Calculated properties

At the r2SCAN+U+rVV10 level, Sr2Mn2NCl5 in P-421m shows a net moment of 0.0 μB per atom.
At the r2SCAN level, tetragonal MgFeGa in P4$_1$22, no. 91 shows a net moment of 0.0 μB per atom.
According to r2SCAN+rVV10, orthorhombic YAu$_3$O$_6$ in Pmmn, no. 59 has a net moment of 0.0 μB per atom.
According to r2SCAN+rVV10, monoclinic CuTiO$_2$(TeO$_3$) in P2$_1$/c, no. 14 has a net moment of 0.0 μB per atom.
At the r2SCAN level, orthorhombic CaGePN$_3$ in Cmc2$_1$, no. 36 shows a net moment of 0.0 μB per atom.
According to r2SCAN, monoclinic Be$_2$InSi$_2$N$_5$ in Pc, no. 7 has a net moment of 0.0 μB per atom.
According to r2SCAN+U, monoclinic FeScTaO$_5$ in Cc, no. 9 has a net moment of 0.0 μB per atom.
At the r2SCAN+U level, CuMnRh2O5 in P-6m2 (remark: the magnetic order is undecided) shows a net moment of 0.0 μB per atom.
According to r2SCAN+rVV10, monoclinic ZnSnO in Cm, no. 8 has a net moment of 0.0 μB per atom.
At the r2SCAN level, monoclinic Cu$_2$RuWO$_6$ in Pc, no. 7 shows a net moment of 0.2 μB per atom.
At the r2SCAN+U level, AuCrF3 in P4mm shows a net moment of 0.0 μB per atom.
At the r2SCAN level, orthorhombic Y$_2$BeSi$_2$ in Amm2, no. 38 shows a net moment of 0.0 μB per atom.